Calculated properties

Within MACE-MPA-0 (machine-learned potential), orthorhombic CaCO3 (space group Pnma, orthorhombic) is found to have a formation energy per atom of -2.4 eV atom⁻¹. Measurements on CaCO3 (Pnma) find a formation enthalpy of -1207 kJ/mol (BaCO3 type, 298 K).
Within SevenNet-l3i5 (machine-learned potential), orthorhombic CdZn3S3O (space group Amm2, orthorhombic) is found to have a formation energy per atom of -0.8 eV atom⁻¹.